Computed values

According to r²SCAN, the (100) surface of YRu2Si2 (I4/mmm) (6.2 Å thick) (remark: doubtful: it includes the strain energy of another functional's geometry) has a specific surface energy of 2.4 J m-2. According to GGA-PBE, SnSe2O6 (Pa-3) has a formation energy from the elements of -1.1 eV per atom. According to GGA-PBEsol, a neutral vacant C site in HfZr2CN2 (P-3m1) (pure-element reservoirs, 24-atom supercell) has an E_form of 1.7 eV. According to r²SCAN, a Hf dopant on a Nb site (next to 3 C) in Nb4CN (P2_1/m) (12.5% Hf-doped) has an a of 4.973 angstrom, a unit-cell parameter b of 3.141 angstrom, a c lattice constant of 10.85 angstrom, a mean distance between the dopant and its 3 nearest neighbours of 2.251 angstrom and a relative variation of the volume per atom of 1.567 %. At the GGA-PBEsol level, a Te dopant on a Bi site in BaMg2Bi2 (P-3m1) (1-in-12 replacement) shows a calculated max. energy gap near E_F of 0.610 eV and a calculated gap between the highest occupied and lowest unoccupied levels of 0.000 eV. According to GGA-PBE, a neutral vacant Si site (site 3 of 5) in GeSi5N8 (Pm) (28-site supercell) has an average nearest-neighbor outward relaxation at the defect site of 0.107 angstrom and a greatest distance moved by any host atom of 0.185 angstrom. According to LDA, the (110) surface of Cd2SSe (P4/mmm) (5.5 Å thick) has a calculated E_g^dir of 1.528 eV. According to GGA-PBEsol, Nb2P2SeS (C2) has an excess enthalpy over a mechanical mixture of Immm NbPSe and Immm NbPS of 15.68 meV/atom.